First-principles data

r2SCAN with a full core hole gives an O atom (neighbours Zn at 1.96 Å (which has 4 O), Zn at 2.00 Å (4 O), Zn at 2.01 Å (4 O), In at 2.37 Å (6 O)) in amorphous indium-zinc oxide (1:3 In:Zn) (sample 6, generated by quenching, no defect introduced, smeared by 1 eV, energy axis anchored to the peak position measured for ZnO) (remark: such values missed their lab check; a learned potential made the glass) an O K-edge absorption threshold (taken at a cross-section of 0.25 Mb) of 531.71 eV, a centre of gravity of the oxygen K-edge X-ray absorption spectrum over 528–548 eV of 538.54 eV, a location of the 1st of 3 maxima in the O K-edge absorption cross-section of 533.6 eV, an E_peak (O K-edge XAS, 2nd of 3 peaks) of 536.7 eV and an oxygen K-edge NEXAFS peak position (3rd peak out of 3) of 546.1 eV.